{"compound": "Mg-Si co-doped wurtzite AlN with 4.17% Mg and 4.17% Si on the cation sites", "system": "cell and ions relaxed to zero stress, one Al44Mg2Si2N48 SQS cell, single ferroelectric domain", "method": "DFT (LDA)", "remark": "not checked against measurements", "elastic constant C11 [GPa]": 389, "elastic constant C12 [GPa]": 142, "elastic constant C13 [GPa]": 112, "elastic constant C33 [GPa]": 364, "elastic constant C44 [GPa]": 114}
{"compound": "an isolated pair of neutral B and Mn atoms", "system": "lowest electronic state found", "method": "scalar-relativistic r2SCAN", "energy of the next electron configuration found above the lowest at 1.4 Å separation [eV]": 0.24, "energy of the next electron configuration found above the lowest at 1.5 Å separation [eV]": 0.02, "energy of the next electron configuration found above the lowest at 1.6 Å separation [eV]": 0.95}
{"compound": "amorphous In2O3", "system": "O atom (bonded to 4 In at 2.10 to 2.44 Å), defect-free, quenched sample 4", "method": "r2SCAN with semicore states", "remark": "such values missed their lab check; a learned potential made the glass", "¹⁷O C_Q [MHz]": -2.08}
{"compound": "Cu", "space_group": "Fm-3m, #225", "system": "(111) cleavage through a layer of interstitial H, 4.52 H atoms/nm² (1 per 4 primitive surface cells), charge-neutral supercell, cleaved between atomic layers 2.06 Å apart", "method": "r2SCAN+rVV10 on r2SCAN geometries", "remark": "not checked against measurements", "relaxed W_sep (total for the two surfaces) [J/m²]": 3.15}
{"compound": "pristine Co(0001)", "system": "(cyclopentadienyl)trimethoxohafnium adsorbed, 0.84 nm² surface unit cell", "method": "r2SCAN+rVV10", "remark": "crowded by its periodic images", "nearest-neighbor distance from the molecule's Hf to surface Co [Å]": 2.64, "nearest-neighbor distance from the molecule's O to surface Co [Å]": 1.98, "largest relative Hf–O bond length change (elongation) in the adsorbed molecule [%]": 16, "q_Bader of the adsorbed molecule [e]": -0.20}
{"compound": "zircon-type HfSiO4", "system": "N replacing O (NO), charge +2, spin 1/2, about C1 symmetry, nucleus: O with 1 N at 1.41 Å, 1 Si at 1.77 Å and 2 Hf at 2.46 to 2.49 Å, 1.41 Å from the atom with the most spin", "method": "r2SCAN on HSE06 geometries", "remark": "a lower, rearranged state exists", "quadrupolar coupling constant χ of oxygen-17 [MHz]": -12.9, "local spin population from Voronoi analysis [electrons]": 0.068}
{"compound": "α-quartz SiO2", "system": "Mg–Sn defect pair (MgSi–SnSi), net magnetization 1 μB (q = +1), 0 μB (q = 0)", "method": "HISS", "remark": "it has rearranged away from the named sites; the same atoms are lower as another defect; such values missed their lab check", "emission FWHM at 0 K for electron capture in charge state +1 [eV]": 0.65}
{"compound": "bare TiN(100) versus amorphous TiO2 with 4.1 OH per nm²", "system": "initial uptake of TiCl4 with no inhibitor, precursor supplied at 10 Pa", "method": "transition-state theory on r2SCAN+rVV10 (no better than guessing on published processes)", "remark": "this method missed its lab check on sticking probabilities; first steps on ideal surfaces, not a film's selectivity; one patch of a glass that a learned potential made; this approach missed its lab check on selectivity; uptake on TiN(100) may be too high; uptake on TiO2 may be too high", "log10(rate on TiN(100) / rate on TiO2) at 150 °C": 0.0, "log10(rate on TiN(100) / rate on TiO2) at 250 °C": 0.0, "log10(rate on TiN(100) / rate on TiO2) at 350 °C": 0.0}
{"compound": "Ruddlesden-Popper Sr2TiO4", "system": "(001) film at -1% biaxial strain, space group I4/mmm, the ideal Ruddlesden-Popper cell's axes a ≤ b, single domain at 0 K and fixed strain", "method": "r2SCAN+rVV10 with PBEsol's Born charges and ε∞", "remark": "this method missed its lab check", "relative permittivity normal to the film between −1 and +1 MV/cm": 20.1, "P(1 MV/cm) − P(0) along the film normal [μC cm⁻²]": 1.69, "dielectric energy storage density under a field of 1 MV/cm perpendicular to the film [J/cm³]": 0.85}
{"compound": "LaI2", "space_group": "I4/mmm, #139", "method": "DFT (PBEsol)", "remark": "without dispersion, so weakly bound layers or chains may lie too far apart", "a [Å]": 3.881, "lattice parameter c [Å]": 14.079, "lab value": "a = 3.922, c = 13.97 Å (MoSi2 type)"}
{"compound": "amorphous In-Ga-Zn oxide (In:Ga:Zn = 2:1:1)", "system": "O atom (bonded to 3 In and 1 Ga; 3.28 Å from the defect) at an O vacancy (charge 0; the missing O was bonded to 1 In, 1 Ga and 1 Zn; nearest metals Zn at 1.5 Å, Ga at 1.7 Å, In at 2.1 Å, Ga at 2.9 Å and Zn at 3.5 Å)", "method": "LAK on r2SCAN geometries", "remark": "such values missed their lab check; a learned potential made the glass", "¹⁷O C_Q [MHz]": -2.18}
{"compound": "non-crystalline In–Ga–Zn oxide with [In]:[Ga]:[Zn] = 1:3:6", "system": "Zn atom (bonded to 4 O at 1.97 to 2.04 Å), defect-free, melt-quenched sample 3", "method": "LAK on r2SCAN geometries", "remark": "such values missed their lab check; a learned potential made the glass", "C_Q (e²qQ/h) of ⁶⁷Zn [MHz]": 18.6}
{"compound": "Si-I", "system": "substitutional Gd atom (GdSi)", "method": "hybrid DFT (HSE06)", "nearest-neighbour distance d_NN of Gd (neighbour: Si), charge +1 [Å]": 2.71, "Δr(Gd) from the lattice site, q = +1 [Å]": 1.05, "nearest-neighbour distance d_NN of Gd (neighbour: Si), charge 0 [Å]": 2.71, "Δr(Gd) from the lattice site, q = 0 [Å]": 1.05, "nearest-neighbour distance d_NN of Gd (neighbour: Si), charge -1 [Å]": 2.73, "Δr(Gd) from the lattice site, q = -1 [Å]": 1.03}
{"compound": "Si:B (Fd-3m, [B] = 2.3×10²⁰ cm⁻³, 0.463% of Si sites)", "system": "non-SOC calculation, ordered array of neutral impurities, host at its undoped r2SCAN lattice constants", "method": "DFT (r2SCAN)", "remark": "not checked against measurements", "number of free holes per dopant atom": 1}
{"compound": "reaction CO* → C* + O* on Rh(111) precovered with 4.0 CHC per nm²", "system": "1.01 nm² surface supercell", "method": "RPBE//rev-vdW-DF2", "remark": "the surface itself rearranges; the layer rearranges into a lower form than its reference; the barrier may be too high, as the path starts above the reactants' lowest state; the layer rearranges into a higher form than its reference, and a lower one may exist", "reverse activation energy relative to the separately adsorbed products [eV]": 1.82}
{"compound": "thermal atomic layer deposition of ruthenium from (p-cymene)(1,3-cyclohexadiene)ruthenium and N2H4 on the Ru(10-15) surface", "system": "doses: 10 Pa for 2 s then 100 Pa for 10 s, with 5 s purges, chd: 1,3-cyclohexadiene, cymene: p-cymene", "method": "a mean-field microkinetic model on RPBE//rev-vdW-DF2 (worse than guessing on published processes)", "remark": "this model missed its lab check; every site acts as a step edge in the model; the precursor already loosens a ligand as it lands; the model has no sink for the precursor's carbon, so any that stays limits growth; unlimited, CVD-like growth from an endless supply of gas, with solid C favoured", "net Ru loading per cycle at T = 200 °C [atoms/nm²]": 45, "net Ru loading per cycle at T = 300 °C [atoms/nm²]": 6100, "net Ru loading per cycle at T = 400 °C [atoms/nm²]": 40000}
{"compound": "aqueous conversion of [Cu(H3SiO4)(OH)(H2O)3] (square pyramidal, doublet, ligand bound by 1 O, protonated at O ×3) to [Cu(H3SiO4)(OH)(H2O)2] (square planar, doublet, ligand bound by 1 O, protonated at O ×3)", "system": "balanced by liquid water; ligand, in any protonation state: silicate", "method": "LC-ωPBE-D3(BJ)/SMD//B3LYP-D4 with no outer waters", "remark": "not checked against measurements", "ΔG° at 25 °C [kJ/mol]": -2.7}
{"compound": "SiH2F → SiH2 + F (gas phase)", "method": "PBE0-D3(BJ)//ωB97X-D3(BJ)", "remark": "not checked against measurements", "ΔE_diss(0 K) [eV]": 5.42}
{"compound": "amorphous InGaZnO4", "system": "O atom (bonded to 1 In, 1 Ga and 1 Zn; 2.61 Å from the defect) at an O vacancy holding two H (charge +2; as one H on metal and a hydroxyl; the missing O was bonded to 2 In, 1 Ga and 1 Zn; nearest metals In at 2.0 Å, Zn at 2.1 Å, Ga at 2.3 Å, In at 2.8 Å and Zn at 3.2 Å)", "method": "HSE06 on r2SCAN geometries", "remark": "such values missed their lab check; a learned potential made the glass", "¹⁷O C_Q [MHz]": 4.56}
{"compound": "the gas-phase dissociation Mo(EtCp)(CO)2(NO)⁺ → Mo(CO)2(NO)⁺ + EtCp", "method": "ωB97M-V//ωB97X-D3(BJ)", "remark": "not checked against measurements; the double hybrid and the other functionals disagree", "dissociation energy (T = 0 K) [eV]": 4.41}
{"compound": "gas-phase reaction Ir(acac)(cod) → Ir(acac) + cod", "system": "acac: acetylacetonato, cod: 1,5-cyclooctadiene", "method": "ωB97M(2)//PBE0-D3(BJ)", "remark": "not checked against measurements", "ΔH_diss(298 K) of the bond [kJ/mol]": 515.3}
{"compound": "Ti2CdC MAX phase", "system": "structure optimized with r2SCAN", "method": "LAK", "areal ballistic conductance for transport normal to the (0001) plane [×10¹⁵ S/m²]": 0.195, "areal ballistic conductance for transport normal to the (10-10) plane [×10¹⁵ S/m²]": 0.642, "areal ballistic conductance for transport normal to the (11-20) plane [×10¹⁵ S/m²]": 0.622, "areal ballistic conductance for transport normal to the (10-11) plane [×10¹⁵ S/m²]": 0.633}
{"compound": "extra antimony atom in CH2-bridged organosilicate glass (SiCOH) with a CH2 bridge fraction of 0.25", "system": "ensemble mean over amorphous models, lowest-energy site in each", "method": "r2SCAN+rVV10 on r2SCAN geometries", "remark": "not checked against measurements; the glass is a bond-switching model", "(0/+) thermodynamic transition level above the valence band edge [eV]": 1.81, "(-/0) thermodynamic transition level above the valence band edge [eV]": 4.05}
{"compound": "additional O adatom on Mo(110) already carrying 6.2 O atoms/nm²", "system": "1.12 nm² surface supercell", "method": "rev-vdW-DF2", "net atoms-in-molecules (AIM) charge of the adsorbate [e]": -1.04, "adsorption-induced work function shift Δφ [eV]": 0.17, "maximum harmonic vibrational wavenumber of the adsorbate [cm⁻¹]": 504}